Computed values

BiIn(10-10) (P6_3/mmc, No. 194), 14.4 Å thin film | DFT-PBE | near-Fermi-level density of states (DOS, window half-width ≈ 0.2 eV) 0.556 states/eV per atom
MnReGe2 (P21) | SevenNet-l3i5 (machine-learned potential) | G_Hill 57.03 GPa | VRH Young's modulus 151.3 GPa
anatase-type SnO2(001), 10.4 Å thin film | DFT-PBE | ⟨d_NN⟩ 2.089 Å | film thickness t from the outermost nuclear positions 8.963 Å | minimum distance between any two atoms 2.080 Å
In2SeS (Pmn21), (100) surface, 6.1 Å film | DFT-PBE | conduction band minimum below the vacuum level 4.59 eV
MgZnO2 (R-3m), (11-20) surface, 9.1 Å film | DFT-PBE | γ_surf 1.67 J/m^2
Sn4GaBa (P3m1, No. 156) | WC (remark: doubtful) | near-Fermi-level density of states (DOS, window half-width ≈ 0.4 eV) 0.470 states/eV per atom
hexagonal La2O2S (P-3m1), (11-20) surface, 8.0 Å film | PBE+D3(BJ) | valence band maximum below the vacuum level 4.19 eV
monoclinic HfO2 (P21/c), (001) surface, 7.9 Å film | DFT-r2SCAN | conduction band minimum below the vacuum level 2.73 eV; vs lab value: HfO2 (phase not stated): electron affinity 2.5 eV
Zn2AsBr(11-20) (R3m, No. 160), 4.0 Å thin film | DFT-HSE06 | conduction band minimum below the vacuum level 2.91 eV
In5Ta6 (P6_3/mmc, No. 194) | DFT-r2SCAN (remark: doubtful: it includes the strain energy of another functional's geometry) | formation energy from the elements 0.11 eV atom⁻¹
BeGeAs2 (R3m), Ga substituting for Be, 1 in 7 | DFT-PBE | substitution energy E_sub -0.05 eV
Ga2S3 (R-3c), (11-20) surface, 6.2 Å film | PW91 | conduction band minimum below the vacuum level 5.04 eV
Ga2In2K (I4/mmm, No. 139) | DFT-PBEsol | formation energy from the elements -0.16 eV atom⁻¹
Bi2Mg2Ca (P-3m1, No. 164), point defect In_Mg, sublattice concentration 1/12 | PBE+D3 (remark: doubtful: it includes the strain energy of another functional's geometry) | substitution energy E_sub 1.03 eV
fcc Cu | PET-OMat-S (machine-learned potential) | compression modulus 145 GPa; vs lab value: bulk modulus 140 GPa (293 K, soft)
CrWNb2N2(110) (P4mm, No. 99), 8.7 Å thin film | optB88-vdW (remark: doubtful) | near-Fermi-level density of states (DOS, window half-width ≈ 0.2 eV) 0.474 states/eV per atom